Simulation summary

crystal & symmetry & system & functional & remark & result \\
\hline
Cd4Zn4Se7Te & P3m1 & neutral Se vacancy (site 5 of 7), 48-atom cell, from the pure elements & r2SCAN & - & formation energy E$_f$ 3.53 eV \\
InBi$_3$Te$_4$ & I4/mmm & (100) facet, 9.6 Å thick layer & r2SCAN & - & electronic density of states near the Fermi level (within about 0.2 eV) 0.435 states/eV per atom \\
Mg$_5$In$_6$Ga & Immm & point defect Cd$_{\mathrm{Mg}}$ (site 3 of 3), 6.67% Cd doping & r2SCAN & - & electronic density of states near the Fermi level (within about 0.4 eV) 0.369 states/eV per atom \\
Zr$_5$In$_3$ & - & (110) slab, ~8 Å slab cut parallel to {101} of the tetragonal parent structure, with Ga occupying the outermost In sites & HSE12 & - & electronic density of states near the Fermi level (within about 0.2 eV) 0.794 states/eV per atom \\
YTi$_2$Ir$_2$ & I4/mmm & (100) facet, 6.3 Å thick layer & LDA & - & computed bandgap 0.00 eV \\
Mg$_3$Y$_3$IrZn$_2$ & P31m & point defect Zn$_{\mathrm{Y}}^{×}$, supercell size: 27 atoms & PBEsol & - & electronic density of states near the Fermi level (within about 0.4 eV) 0.830 states/eV per atom \\
Y2PtIn & P4/mmm & (110) surface, 5.0 Å film & HISS & - & WF 3.23 eV \\
La$_4$Te$_7$ & Cmm2 & - & PBEsol & doubtful: it relaxed to a cell whose proportions differ from the given one's by over 8% & electronic density of states near the Fermi level (within about 0.4 eV) 0.158 states/eV per atom \\